Simulation summary

According to GGA-PBEsol, a monoclinic S₄VZr(010) slab (space group Pc, no. 7) (6.0 Å film) has a surface energy of 0.44 J/m2.
According to LDA, a monoclinic Ag₂In₃Sn₂(100) slab (space group C2/m, no. 12) (8.3 Å film) (remark: doubtful: it includes the strain energy of another functional's geometry) has a surface energy of 0.54 J/m2.
According to r2SCAN+rVV10, the (010) surface plane of orthorhombic Sc₂S₃ (discandium trisulfide) (space group Fddd, no. 70) (5.1 Å film) has a surface energy of 0.67 J/m2.
At the r²SCAN level, a tetragonal Ga₂Ir₂La(100) slab (space group P4/nmm, no. 129) (4.3 Å film) shows a surface energy of 1.35 J/m2.